Computed values

We ran r2SCAN shifted to the HSE06 gap + spin-orbit coupling on trigonal RbBi(SeO$_{4}$)$_{2}$ in P-3 and found that its refractive index at 589 nm (E ⊥ c) is 1.82 and its refractive index n in the crystallographic c direction at λ = 589 nm is 1.87.
When rhombohedral Pr$_{4}$Si$_{3}$S$_{12}$ in R3c is calculated with r2SCAN (remark: 4f levels left out), the rate of change of the band gap with pressure is 2.3 meV/GPa, the computed dE_g/d ln V is -0.13 eV, the computed derivative of the smallest direct gap with respect to ln V is -0.13 eV and the bulk modulus is 58.6 GPa.
We ran r2SCAN on tetragonal Mg$_{5}$Pt$_{4}$Sn in P4/mmm and found that its hyperbolic spectral bandwidth Δ(ħω) is 0.00 eV and its average imaginary part of the interband relative permittivity (800–2500 nm) is 44.
We ran HSE06 on rhombohedral Ti$_{2}$SeS$_{3}$ in R-3m and found that its computed smallest direct gap is 0.18 eV, its computed E$_{g}$^SOC is 0.08 eV and its computed minimum direct band gap with spin-orbit coupling is 0.08 eV.
We ran r2SCAN+rVV10 on monoclinic AgBi$_{3}$Te$_{5}$ in C2/m and found that its hole effective mass along [010] is 0.16 m0, its effective mass of holes in a direction inclined at 20° to [101] is 0.29 m0 and its effective mass of holes in a direction inclined at 7° to [10−1] is 0.66 m0.
We ran r2SCAN on monoclinic Sc$_{2}$Cr$_{3}$Si$_{4}$ in P2$_{1}$/c and found that its mean Bader charge on scandium atoms is 1.47 e, its mean Bader charge on chromium atoms is 0.40 e and its mean Bader charge on silicon atoms is -1.04 e.
When orthorhombic Ge$_{2}$ON$_{2}$ in Cmc2$_{1}$ is calculated with r2SCAN, the elastic shear modulus is 62.3 GPa, the elastic modulus is 131 GPa, the negative ratio of transverse to axial strain is 0.05, the density is 4.81 g/cm^3, the bulk modulus is 31.6 GPa and the Ranganathan–Ostoja-Starzewski anisotropy index is 2.9.
We ran r2SCAN on cubic TaMnFeCo in F-43m and found that its normalized volume derivative of the magnetic moment, (V/M)(dM/dV) is 0.93 and its bulk modulus is 207 GPa.
When triclinic C$_{16}$H$_{23}$N$_{3}$O$_{6}$ in P1 is calculated with r2SCAN+rVV10, the number of electrons in occupied 2p states per N atom is 3.5 and the nitrogen 2p band centre (filled states only, valence band top at zero) is -5.53 eV.
We ran r2SCAN on tetragonal Pd$_{2}$AuIn$_{2}$ in P4/mbm and found that its optical dielectric constant (real part, 633 nm) is -4.6 and its ε$_{2}$ at 633 nm is 18.
We ran r2SCAN on hexagonal ScPdZn in P-62m and found that its unscreened free-carrier plasma energy ħω_p is 3.56 eV, its lowest bare plasma energy over all polarisations is 3.25 eV, its lowest-energy plasmon is 11.92 eV, its LSPR quality factor −ε′/ε″ (λ = 633 nm) is 0.46, its solar-weighted absorptance of an optically thick sample is 37 % and its light transmittance τ$_{v}$ of a 10 nm layer is 30 %.
We ran r2SCAN on rhombohedral Sc$_{4}$Pt$_{3}$Zn in R-3m and found that its interband ε$_{2}$ at 0.5 eV is 82, its interband ε$_{2}$ at 0.75 eV is 41, its interband ε$_{2}$ at 1 eV is 20, its interband ε$_{2}$ at 1.25 eV is 14, its interband ε$_{2}$ at 1.5 eV is 9.5 and its interband ε$_{2}$ at 2 eV is 6.4.
When Sc3I7Br in P3m1 is calculated with HSE06, the largest sphere-integrated Sc moment magnitude is 0.22 Bohr magnetons.
We ran r2SCAN on orthorhombic Ta$_{3}$V$_{3}$Ir$_{2}$ in Pmm2 and found that its Bader volume averaged over Ta sites is 14.5 Å³, its Bader volume averaged over V sites is 11.0 Å³ and its Bader volume averaged over Ir sites is 23.1 Å³.
When PtC10N2H8Cl4 in P-1 is calculated with r2SCAN+rVV10, the V$_{zz}$(N) is -3.36 ×10²¹ V/m², the N-site field-gradient asymmetry parameter is 0.21, the absolute value of the nuclear quadrupole coupling constant of nitrogen is 1.66 MHz and the highest zero-field quadrupole resonance frequency of the N nuclei is 1.33 MHz.
When monoclinic Hf$_{2}$Ti$_{3}$Ge$_{4}$ in P2$_{1}$/c is calculated with r2SCAN, the V/N is 16.8 Å^3/atom.
We ran r2SCAN on orthorhombic CaScGaS$_{4}$ in Imma and found that its energy above the hull (EAH) is 102 meV atom⁻¹, its cohesive energy is 4.66 eV atom⁻¹ and its density is 3.07 g/cm^3.
We ran r2SCAN on monoclinic BaMgGa$_{2}$ in P2$_{1}$/m and found that its reflectance at 450 nm is 56 %, its reflectance at 550 nm is 52 %, its reflectance at 633 nm is 52 % and its reflectance at 650 nm is 52 %.
We ran r2SCAN on tetragonal Ba$_{2}$Ag$_{3}$InSn$_{4}$ in P-4m2 and found that its absorption cross section per unit volume of a small sphere in water from 400 to 700 nm is 16 μm²/μm³ and its absorption cross section per unit volume of a small sphere in water from 700 to 1350 nm is 7.8 μm²/μm³.
We ran r2SCAN on orthorhombic Ti$_{3}$CSe in Cmcm and found that its DOS at E$_{F}$ is 0.43 per eV per atom.
When orthorhombic Tl$_{3}$PaTe$_{4}$ in Cmmm is calculated with r2SCAN+rVV10, the m*$_{DOS}$ (electrons) is 7.1 m0, the electron effective density of states (Nc) at 300 K is 4.7e+20 per cm³, the energy offset of the second conduction band from the first is 0.04 eV, the hole effective mass is 0.51 m0, the hole DOS mass m$_{dh}$ is 0.76 m0 and the effective density of states in the valence band at 300 K is 1.7e+19 per cm³.
We ran r2SCAN+rVV10 on rubidium potassium aluminum arsenide (RbK2AlAs2) in Ibam and found that its V$_{zz}$(As) is -9.21 ×10²¹ V/m², its As-site field-gradient asymmetry parameter is 0.18, its absolute value of the nuclear quadrupole coupling constant of arsenic is 69.3 MHz and its highest zero-field quadrupole resonance frequency of the As nuclei is 34.8 MHz.
We ran r2SCAN+rVV10 on orthorhombic CsHoZnSe$_{3}$ in Cmcm and found that its bulk modulus B is 30 GPa.
We ran r2SCAN on tetragonal BaPd$_{2}$F$_{6}$ in I4/mmm and found that its heat of formation is -2.28 eV atom⁻¹.